Simulation summary

| formula | system | method | remark | shortest Al-N bond distance [Å] | maximum Al–N bond length [Å] | r(Al_ads–O_surf) [Å] | vertical offset Δz from the highest non-H atom of the pre-adsorption surface [Å] |
|---|---|---|---|---|---|---|---|
| α-quartz SiO2(0001) with 9.7 geminal silanols per nm² | Al atom (in C6H20AlN3; bonded to 3 N, and to O of the surface) of reacted Al(NMe2)3 (turned into C6H20AlN3 (with H2 from the slab, on O)), coverage 0.70 per nm² | r2SCAN+rVV10 | other products may be lower | 1.78 | 1.99 | 1.71 | 1.7 |